Simulation summary

Task: estimate the r²SCAN result for orthorhombic ThGd₂P₃ (space group Immm, #71).
Answer: formation energy -1.80 eV per atom

Task: estimate the r²SCAN result for tetragonal Al₈Fe₄Sr (space group I4/mmm, #139).
Answer: magnetic moment 0.64 μB per atom